wurtzite GaN with Gd on 16.7% of the cation sites, (0001) film at +2% biaxial strain, one quasi-random Ga40Gd8N48 cell, uniform polarization reversal through the layered hexagonal structure / DFT-LDA / half of the polarisation reversal 2P_s along the c-axis 113.8 μC/cm²
Y-doped wurtzite Al0.75Sc0.25N with Y on 16.7% of cation sites, biaxially strained (+3%) (0001) film, single Al28Sc12Y8N48 SQS, coherent polarization reversal through the layered hexagonal phase / r2SCAN meta-GGA / half of the polarisation reversal 2P_s along the c-axis 80.1 μC/cm²
Y-doped wurtzite AlN with Y on 33.3% of cation sites, zero stress, one Al32Y16N48 SQS supercell, coherent switching path through the planar layered-hexagonal structure / DFT (PBEsol) / half of the polarisation reversal 2P_s along the c-axis 104.2 μC/cm²
wurtzite Al0.75Sc0.25N with B on 2.08% of the cation sites, stress-free, one quasi-random Al35Sc12BN48 cell, uniform polarization reversal through the layered hexagonal structure / DFT-LDA / half of the polarisation reversal 2P_s along the c-axis 116.1 μC/cm²
Gd-doped wurtzite GaN with Gd on 8.33% of cation sites, biaxially strained (+3%) (0001) film, single Ga44Gd4N48 SQS, coherent polarization reversal through the layered hexagonal phase / DFT-LDA / half of the polarisation reversal 2P_s along the c-axis 117.3 μC/cm²
wurtzite GaN alloyed with Sc at 16.7% of cation sites, with Sc filling contiguous (0001) planes in turn, Ga40Sc8N48 cell relaxed to zero stress, spatially uniform P reversal passing through the layered hexagonal configuration / DFT-LDA / half of the polarisation reversal 2P_s along the c-axis 130.0 μC/cm²
Sc-doped wurtzite AlN with Sc on 25% of cation sites, biaxially strained (0%) (0001) film, single Al36Sc12N48 SQS, coherent polarization reversal through the layered hexagonal phase / DFT (PBEsol) / half of the polarisation reversal 2P_s along the c-axis 115.6 μC/cm²
wurtzite-type AlN with B substituting 25% of the cations in c-axis-oriented columns, Al36B12N48 cell relaxed to zero stress, spatially uniform P reversal passing through the layered hexagonal configuration / r2SCAN meta-GGA / half of the polarisation reversal 2P_s along the c-axis 145.3 μC/cm²
Sc-doped wurtzite AlN with Sc on 27.1% of cation sites, biaxially strained (-1%) (0001) film, single Al35Sc13N48 SQS, coherent polarization reversal through the layered hexagonal phase / DFT-LDA / half of the polarisation reversal 2P_s along the c-axis 122.4 μC/cm²
wurtzite ZnO with Mg on 33.3% of the cation sites, (0001) film at +1% biaxial strain, one quasi-random Zn32Mg16O48 cell, uniform polarization reversal through the layered hexagonal structure / DFT (PBEsol) / half of the polarisation reversal 2P_s along the c-axis 78.1 μC/cm²
Y-doped wurtzite Al0.67Sc0.33N with Y on 16.7% of cation sites, zero stress, one Al24Sc16Y8N48 SQS supercell, coherent switching path through the planar layered-hexagonal structure / r2SCAN meta-GGA / half of the polarisation reversal 2P_s along the c-axis 91.5 μC/cm²
Sc-doped wurtzite AlN with Sc on 45.8% of cation sites, zero stress, one Al26Sc22N48 SQS supercell, coherent switching path through the planar layered-hexagonal structure / DFT (PBEsol) / half of the polarisation reversal 2P_s along the c-axis 84.2 μC/cm²
B-doped wurtzite Al0.75Sc0.25N with B on 8.33% of cation sites, biaxially strained (+1%) (0001) film, single Al32Sc12B4N48 SQS, coherent polarization reversal through the layered hexagonal phase / DFT (PBEsol) / half of the polarisation reversal 2P_s along the c-axis 114.5 μC/cm²
Y-doped wurtzite AlN with Y on 16.7% of cation sites, zero stress, one Al40Y8N48 SQS supercell, coherent switching path through the planar layered-hexagonal structure / r2SCAN+rVV10 / half of the polarisation reversal 2P_s along the c-axis 120.0 μC/cm² / mean anion displacement between the two polarization states, relative to the cations 1.147 angstrom / effective charge of an anion over its travel -2.98 e
Y-doped wurtzite Al0.67Sc0.33N with Y on 8.33% of cation sites, zero stress, one Al28Sc16Y4N48 SQS supercell, coherent switching path through the planar layered-hexagonal structure / r2SCAN meta-GGA / half of the polarisation reversal 2P_s along the c-axis 102.3 μC/cm²
wurtzite Al0.75Sc0.25N with Ga on 33.3% of the cation sites, stress-free, one quasi-random Al20Ga16Sc12N48 cell, uniform polarization reversal through the layered hexagonal structure / r2SCAN+rVV10 / half of the polarisation reversal 2P_s along the c-axis 120.3 μC/cm² / mean anion displacement between the two polarization states, relative to the cations 1.158 angstrom / effective charge of an anion over its travel -3.00 e